First-principles data

Within SOGGA, the (0 0 1) face of tetragonal Ge3 Ni2 Zr1 (#139) (11.9 Å thin film) (remark: doubtful: it includes the strain energy of another functional's geometry) is found to have a surface energy of 1.4 J/m².

The (1 0 1) face of tetragonal As1 Ca1 F1 Ru1 (#129) (10.8 Å thin film) was studied in PBEsol, where its surface energy equals 1.2 J/m².

The (0 1 0) face of orthorhombic P3 Tc1 (#62) (4.6 Å thin film) was studied in PBEsol, where its surface energy equals 1.7 J/m².

Within HSE06, the (1 1 0) face of tetragonal Ge4 Ir1 Rh1 (#141) (8.3 Å thin film) (remark: doubtful: it includes the strain energy of another functional's geometry) is found to have a surface energy of 1.2 J/m².

Within MACE-MPA-0 (machine-learned potential), the (1 1 0) face of tetragonal Mg1 Rh2 Ta1 (#123) (8.6 Å thin film) is found to have a surface energy of 1.7 J/m².

Within r2SCAN, the (1 1 0) face of tetragonal Mo1 Ta4 W1 (#123) (6.8 Å thin film) is found to have a surface energy of 2.9 J/m².

Within PET-OMat-S (machine-learned potential), the (110) surface of MoFe2Al (Fm-3m) (6.1 Å film) (remark: not the ground state) is found to have a surface energy of 2.3 J/m².

Within HSEsol, the (11-20) surface of LaY4Se5 (R-3m) (6.1 Å film) (remark: doubtful: it includes the strain energy of another functional's geometry) is found to have a surface energy of 1.0 J/m².

The (101) surface of SnGeSe4 (P-42c) (15.1 Å film) was studied in PET-OMAD-S (machine-learned potential), where its surface energy equals 0.2 J/m².

The (0 1 0) face of orthorhombic Cd1 N2 Si1 (#33) (13.3 Å thin film) was studied in HSE06, where its surface energy equals 1.8 J/m².

The (1 0 0) face of tetragonal P1 V1 (#109) (14.1 Å thin film) was studied in PBEsol, where its surface energy equals 3.1 J/m².

The (1 1 0) face of cubic Au1 Sb1 Sr2 (#225) (8.2 Å thin film) was studied in r2SCAN, where its surface energy equals 0.6 J/m².

The (010) surface of La4Bi2AsN2 (C2/m) (8.3 Å film) was studied in r2SCAN, where its surface energy equals 0.8 J/m².

Within LDA, the (0 0 1) face of cubic As1 Co1 Te1 (#198) (11.8 Å thin film) (remark: doubtful: it includes the strain energy of another functional's geometry) is found to have a surface energy of 1.1 J/m².

Within optB88-vdW, the (1 0 1) face of tetragonal Ge3 Ti4 W1 (#140) (4.5 Å thin film) (remark: doubtful: it includes the strain energy of another functional's geometry) is found to have a surface energy of 1.9 J/m².

The (110) surface of Pt (I4/mmm) (21.3 Å film) was studied in PBEsol, where its surface energy equals 1.8 J/m². As measured, Pt (Fm-3m) has a mean surface energy of 2.28 J/m² (at the melting point).

Within r2SCAN+rVV10, the (0 1 0) face of orthorhombic Nb1 Ni1 Rh1 (#38) (3.6 Å thin film) is found to have a surface energy of 2.8 J/m².

Within SevenNet-0 (machine-learned potential), the (11-20) surface of 2H-YCuO2 (P63/mmc) (8.8 Å film) is found to have a surface energy of 0.9 J/m².

Within PET-MAD-S 1.6 (machine-learned potential), the (11-20) face of hexagonal As1 In2 P1 (#187) (3.9 Å thin film) is found to have a surface energy of 0.2 J/m².

Within PBEsol, the (0 0 1) face of tetragonal Ni1 Pt2 (#139) (16.5 Å thin film) is found to have a surface energy of 2.0 J/m².

Within HSE06, the (110) surface of Mg2PtSn (P4/mmm) (6.6 Å film) (remark: doubtful: it includes the strain energy of another functional's geometry) is found to have a surface energy of 0.9 J/m².

The (1 1 0) face of tetragonal Cu1 Hf1 Mo1 Ti1 (#99) (4.6 Å thin film) was studied in PBEsol, where its surface energy equals 2.1 J/m².

Within r2SCAN+D4, the (100) surface of La5GaSe4 (I4/m) (4.8 Å film) (remark: doubtful: it includes the strain energy of another functional's geometry) is found to have a surface energy of 1.0 J/m².

The (10-10) face of trigonal Au1 In2 Ni1 (#164) (7.2 Å thin film) was studied in PBEsol, where its surface energy equals 0.9 J/m².